* 30 µm thick 3C-Al3GaN4 layer doped at 2 × 10¹⁵ cm⁻³: VASP (mBJ) breakdown voltage 9190 V, log10 of the tunnelling current at breakdown -14.7 A/cm², field at which electrons ionise 10⁴ times per cm 4.13 MV/cm, holes' ionisation threshold 5.46 eV
* 1.5 µm of Al4AsSb3, doped to 1e15 cm⁻³: VASP (PBE) breakdown voltage 44.2 V, log10 of the tunnelling current at breakdown -15 A/cm², electrons' drift velocity at breakdown 0.571 10⁷ cm/s, field at which holes ionise 10⁴ times per cm 0.365 MV/cm
* 10 µm of 3C-C, doped to 2e15 cm⁻³: Quantum ESPRESSO (PBE) breakdown voltage 2110 V, peak field at breakdown 2.43 MV/cm, holes' ionisation threshold 6.30 eV
* 1-micron GaIn3P4 layer with 3E16/cm³ doping: VASP (mBJ) breakdown voltage 53.0 V, log10 of the tunnelling current at breakdown -16.2 A/cm², field at which holes ionise 10⁴ times per cm 0.541 MV/cm
* 20 µm thick 3C-AlGa3N4 layer doped at 9 × 10¹⁵ cm⁻³: PBE bands corrected to HSE06 with PBE electron-phonon scattering, in energy-diffusion and device equations breakdown voltage 1590 V, peak field at breakdown 2.38 MV/cm
* 1.15 µm Al3InAs4 film with a doping density of 1 × 10^15 cm^-3: VASP (mBJ) breakdown voltage 57.8 V, electrons' ionisation threshold 3.15 eV, field at which holes ionise 10⁴ times per cm 0.587 MV/cm
* 1.04 µm AlAs film with a doping density of 5 × 10^15 cm^-3: VASP (PBE) breakdown voltage 43.0 V, electrons' ionisation threshold 2.98 eV, electrons' drift velocity at breakdown 0.715 10⁷ cm/s
* 2H-AlN with a thickness of 10 µm and a doping density of 5 × 10¹⁶ cm⁻³: VASP (PBE) breakdown voltage 2020 V, log10 of the tunnelling current at breakdown -3.26 A/cm², field at which electrons ionise 10⁴ times per cm 5.63 MV/cm, holes' ionisation threshold 5.59 eV